DFT results

Crystal	Case	Functional	Density of states within about 0.2 eV of the Fermi energy [states/eV per atom]
B1 zirconium nitride	(110) surface plane, 8.1 Å film	PBEsol	0.534